First-principles data

formula  symmetry  method  remark  result
hexagonal LaZr3  P-6m2  PET-OMat-S (machine-learned potential)  -  elastic constant C44 23.42 GPa; Poisson's ratio (Hill average) 0.310; longitudinal speed of sound in a polycrystal 3.832 km/s; transverse speed of sound in a polycrystal 2.011 km/s; elastic Debye temperature 226.6 K
tetragonal CuIn2SbSe2  I-4m2  PBEsol  -  elastic constant C44 25.94 GPa; Poisson's ratio (Hill average) 0.337; longitudinal speed of sound in a polycrystal 3.718 km/s; transverse speed of sound in a polycrystal 1.844 km/s; elastic Debye temperature 204.4 K
Y2AuZn  P4/mmm  MACE-MPA-0 (machine-learned potential)  -  elastic constant C44 36.78 GPa; Poisson's ratio (Hill average) 0.294; longitudinal speed of sound in a polycrystal 3.794 km/s; transverse speed of sound in a polycrystal 2.050 km/s; elastic Debye temperature 238.6 K
tetragonal MnRh4  I4/m  PET-OMat-S (machine-learned potential)  not the ground state  elastic constant C44 144.2 GPa; Poisson's ratio (Hill average) 0.212; longitudinal speed of sound in a polycrystal 5.213 km/s; transverse speed of sound in a polycrystal 3.151 km/s; elastic Debye temperature 431.9 K
trigonal HgZn2S2Te  P3m1  PET-OMat-S (machine-learned potential)  -  elastic constant C44 18.80 GPa; Poisson's ratio (Hill average) 0.316; longitudinal speed of sound in a polycrystal 3.727 km/s; transverse speed of sound in a polycrystal 1.935 km/s; elastic Debye temperature 219.0 K
rhombohedral Ca2Co3Cu  R-3m  MACE-MPA-0 (machine-learned potential)  -  elastic constant C44 32.41 GPa; Poisson's ratio (Hill average) 0.312; longitudinal speed of sound in a polycrystal 4.837 km/s; transverse speed of sound in a polycrystal 2.527 km/s; elastic Debye temperature 334.2 K
trigonal Pb4SSeTe2  P3m1  PBEsol  -  elastic constant C44 9.80 GPa
cubic SrLaAgCu  F-43m  PBEsol  -  elastic constant C44 22.67 GPa; Drude plasma energy (mean over directions) 4.229 eV; resistivity times mean free path, ρλ (mean over directions) 13.91 10⁻¹⁶ Ω m²; Poisson's ratio (Hill average) 0.308; longitudinal speed of sound in a polycrystal 3.430 km/s; transverse speed of sound in a polycrystal 1.807 km/s